Computed values

1. cubic NiO: LDA (VWN) (remark: not the ground state) net moment 0.0 μB per atom
2. orthorhombic SnGe₅C₂ (space group No. 35): v2-sregTM density of states within about 0.2 eV of the Fermi level 0.131 states/eV per atom
3. BaSrB2S5 (space group P1): PBEsol (remark: without LO-TO splitting) top optical phonon 919 cm⁻¹
4. tetragonal TaPt₈ (space group No. 139), ε_[100] = +1.6%, uniaxial: HSE06 density of states within about 0.2 eV of the Fermi level 0.634 states/eV per atom, energy relative to the unstrained cell 2.359 meV/atom, uniaxial stress, positive in tension 2.998 GPa
5. HfNbCGa (space group P63mc): r2SCAN resistivity from phonons at 300 K (in the basal plane) 24.30 μΩ cm, resistivity from phonons at 300 K (along c) 22.25 μΩ cm, electron-phonon coupling constant λ 0.275, electrons' mean free path at 300 K 9.521 nm
6. tetragonal MoV₂N (space group No. 129): PBEsol bulk modulus 271 GPa
7. RbK2ReO4 (space group I-4), +1.6% biaxial strain in the (001) plane: LC-ωPBE calculated band gap 9.2 eV
8. tetragonal NiSn₄ (space group No. 139), -1.2% equibiaxial strain in (001): SCAN density of states within about 0.2 eV of the Fermi level 0.437 states/eV per atom